DFT results

According to r2SCAN, a Ti–O defect pair (Ti(Si)–O(i)) in 4H-SiC (4H polytype, charge +1, Cs symmetry, local vibrational mode: the highest of 2, mainly a stretch of C-O) has a harmonic vibrational wavenumber of 1203 1/cm, a harmonic frequency ω with the defect oxygen atom labeled as ¹⁸O instead of ¹⁶O of 1174 1/cm and a harmonic frequency with ¹³C replacing one ¹²C atom 1.37 Å from the defect's O of 1178 1/cm.

According to r2SCAN, an O atom (neighbours Zn at 1.95 Å (which has 4 O), Ga at 2.15 Å (5 O), In at 2.18 Å (6 O), In at 2.24 Å (6 O); 3.5 Å from the defect) at an O vacancy (charge 0; the missing O was bonded to 2 Ga and 1 Zn; nearest metals Ga at 1.3 Å, Zn at 1.9 Å, Ga at 2.7 Å, Zn at 2.8 Å and In at 3.4 Å) in amorphous In-Ga-Zn oxide (In:Ga:Zn = 2:1:2) (remark: such values missed their lab check; a learned potential made the glass; includes a lasting rearrangement of the glass) has a nuclear quadrupole coupling constant C_Q of ¹⁷O of -2.07 MHz and a η_Q of 0.68.

At the harmonic transition-state theory on RPBE//rev-vdW-DF2 level, Mo(CH2CHCHCH2)3* + O* → Mo(CH2CHCHCH2)2* + CH2CHCH(CH2)O* on Mo(110) (9.1 O/nm² precoverage) (1.75 nm² surface supercell) (remark: the barrier may be too high, as the path starts above the reactants' lowest state; the layer rearranges into a higher form than its reference, and a lower one may exist; only an estimate, as no saddle converged; may be too fast, as any rise to the separated fragments isn't counted) shows a common logarithm of the rate constant of the forward reaction in s⁻¹ per site, at 200 °C and unit coverages of -19.2, a common logarithm of the rate constant of the forward reaction in s⁻¹ per site, at 300 °C and unit coverages of -13.1 and a common logarithm of the rate constant of the forward reaction in s⁻¹ per site, at 400 °C and unit coverages of -8.9.

At the r2SCAN level, an extra H atom in amorphous Ta50Si20N30 (mean over cells, most stable site half filled in equilibrium with ideal H2 gas) (remark: not checked against measurements; a learned potential made the glass) shows a gas pressure at 25 °C as log₁₀(p/bar) of 1.9, a gas pressure at 100 °C as log₁₀(p/bar) of 2.9 and a gas pressure at 400 °C as log₁₀(p/bar) of 4.8.

At the r²SCAN+rVV10 level, the (101) surface of m-phase (P21/c) ZrO2 (Δμ_H2O = -1.0 eV relative to a free H2O molecule at 0 K, lowest-energy termination found) (remark: this method missed its lab check) shows a surface energy γ of 1.20 J m-2.

At the r²SCAN ΔSCF on r²SCAN+rVV10 geometries level, a C atom (in C6H16HfN2; bonded to 3 H and N; one of 2 alike) of the adsorbed product of the step O-H* + O-Hf(NEtMe)3* → (O)2Hf(NEtMe)2* + HNEtMe (earlier: Hf(NEtMe)4 binds at O-H and loses NEtMe as HNEtMe) on (2×1)-reconstructed Si(100) surface with one Si–OH and one Si–H per dimer, all Si–OH on the same side of the row (areal coverage of 0.85 per square nanometer) (remark: not checked against measurements; the surface is metastable, as it has a lower form; the product may have lower forms) shows a C 1s binding-energy shift relative to gas-phase Hf(NEtMe)4 (C bonded to 3 H and N), averaged over 4 atoms of this kind of -0.47 eV, an initial-state C 1s binding energy shift vs. C bonded to 3 H and N in gas-phase Hf(NEtMe)4, mean of 4 such atoms of 0.28 eV and a C 1s core-level shift, final-state (screening) term, referenced to the average over 4 C bound to 3 H and N in gaseous TEMAH of -0.75 eV.

At the RPBE ΔSCF on r²SCAN+rVV10 geometries level, a C atom (bonded to 3 H and C; one of 2 alike) of intact adsorbed iPrOH on clean Ru(0001) (areal coverage of 0.99 per square nanometer) (remark: not checked against measurements) shows a core-level C 1s binding-energy shift (relative to C bonded to 3 H and C in gaseous iPrOH, a mean over 2 such atoms, after adding the adsorbate-free surface's work function) of -1.09 eV.

At the optB88-vdW//rev-vdW-DF2 level, the reaction SiH3SiHSiH2* → SiH3SiH* + SiH2* on Co/Si-terminated CoSi2(110) (remark: the same calculation in rev-vdW-DF2 missed its lab check; the saddle has no imaginary mode on a rigid slab; the barrier may be too low, as DFT didn't follow the whole path) shows an activation energy from the adsorbed reactant of 0.21 eV.

According to optB86b-vdW on r²SCAN geometries, substitutional Pt on the Hf site in HfB2 (space group P6/mmm) (chemical potentials bounded by the elemental phases or spontaneous vacancy formation, competing compounds not considered) (remark: not checked against measurements; may not be converged with the cell's size) has a heat of solution of bulk platinum at the Hf-rich limit of 5.65 eV and a heat of solution of bulk platinum at the B-rich limit of 2.53 eV.

At the TASK on r²SCAN geometries level, heavily oxygen-doped AlN (P63mc, 2.78% of the nitrogen replaced, 1.3×10²¹ dopant atoms/cm³) (periodic neutral impurities, r2SCAN lattice of the undoped host, spin-orbit coupling neglected) (remark: the same calculation in HSE06 missed its lab check) shows a rigid-band optical mass m*_opt along c of the undoped crystal at matched electron density of 0.447 m_0 and an optical mass tensor component normal to c for undoped host bands rigidly filled to the same electron density of 0.523 m_0.

According to r2SCAN, Ar(i) diffusion in zinc blende BN (path: the lowest for long-range travel, charge 0) (remark: a rival form or path lies close; not checked against measurements) has a migration barrier at a hydrostatic volumetric strain of -1.5% of 1.162 eV, a migration barrier at a hydrostatic volumetric strain of +1.5% of 1.106 eV, an E_m at -2% biaxial (001) in-plane strain, most favourable orientation of 1.073 eV, an E_m at +2% biaxial (001) in-plane strain, most favourable orientation of 0.815 eV, an E_m under [110] uniaxial stress at -1% strain (most favourable orientation) of 1.186 eV and an E_m under [110] uniaxial stress at +1% strain (most favourable orientation) of 1.213 eV.

According to HSE06, Nb on Hf's site next to interstitial F in monoclinic HfO2 (space group P21/c) (charge +1, spin 1/2, about C1 symmetry, nucleus: Nb with 7 O at 1.90 to 2.28 Å, part of the defect, 3.88 Å from the atom with the most spin) (remark: transition-metal guests' couplings missed their lab check) has a smallest-magnitude principal value of the ⁹³Nb hyperfine tensor of 0.27 MHz, an intermediate-magnitude ⁹³Nb A-tensor eigenvalue of 0.36 MHz, a ⁹³Nb principal hyperfine coupling constant of largest magnitude of 1.29 MHz and a core-polarization contribution to the ⁹³Nb isotropic hyperfine coupling constant of 0.01 MHz.

At the DD-PBE0 on HSE06 geometries level, substitutional Ru on the Al site in wurtzite AlN (charge 0, spin 1/2, about C1 symmetry, nucleus: Al with 4 N at 1.84 to 1.89 Å, 3.21 Å from the atom with the most spin) shows a ²⁷Al C_Q of -2.44 MHz and a spin density integrated over the atom's Voronoi cell of 0.016 electrons.

At the HSE06 on r²SCAN geometries level, a Ga atom (neighbours O at 1.82, 1.82 and 1.88 Å; H at 1.58 Å; nearest metal Zn at 3.07 Å; 1.58 Å from the defect) at an O vacancy holding one H (charge 0; as H on metal; the missing O was bonded to 2 Ga and 1 Zn; nearest metals Ga at 1.7 Å, Ga at 2.0 Å, Zn at 2.1 Å, Zn at 2.5 Å and Zn at 3.4 Å) in Ga-Zn-O in the amorphous phase (Ga:Zn at. ratio 1:2) (remark: a learned potential made the glass; this form is never the stable one in HSE06) shows a site-projected s spin magnetisation (PAW sphere) of 0.015 electrons, a p-orbital spin population in the atom's PAW sphere of 0.022 electrons and an on-site d spin population (PAW sphere) of 0.004 electrons.

At the PBEsol ΔSCF on HSE06 geometries level, an O atom (bonded to 2 Si at 1.59 to 1.65 Å with an angle of 168°; 3.1 Å from the defect's centre; 1.0 Å into the Si from the interface) at a Si dangling bond (backed by three Si, a model of the Pb1 centre) with added O (charge +1; 0.8 Å into the Si from the interface) in a stack of SiO2/Si(001) interface (remark: atoms' shifts narrowly missed their lab check; one small model of the interface; the defect has rebonded away from its first site; a final state kept from drawing electrons into an empty level; includes this model's interface dipole) shows an O 1s XPS peak shift toward higher binding energy from the average position inside the amorphous SiO2 before the defect is introduced of -0.90 eV, an initial-state contribution to the O 1s core-level shift relative to the mean line position inside defect-free amorphous SiO2 of 0.50 eV and a final-state contribution to the O 1s core-level shift relative to the mean line inside defect-free amorphous SiO2 of -1.40 eV.

At the transition-state theory on HSE06-D3(BJ)//r²SCAN+rVV10 with a ωB97M-V cluster correction level, the etch step (*N)2(*NH)GeF + HCl(g) → (*N)2GeClF···*NH2 (HCl adding across the Ge-N back bond (to *NH); Ge in place of the reacting Si atom) on β-Si3N4(0001) with 6.0 NH2 and 6.0 NH per nm² (1.50 nm² cell) (remark: r2SCAN+rVV10 missed its lab check on barriers; a higher saddle may lie on the way) shows a log10 of the reaction rate per free site in s⁻¹ from the gas phase at 1 Torr and 250 °C of -1.3 and a log10 of the reaction rate per free site in s⁻¹ from the gas phase at 1 Torr and 600 °C of 0.3.